Mg2PdAl in F-43m was studied in PET-MAD-S 1.6 (machine-learned potential), where its E_f equals -0.4 eV/atom.
Pb2HgI6 in P3m1 was studied in PBEsol+D3, where its average volume per atom equals 36 A^3/atom.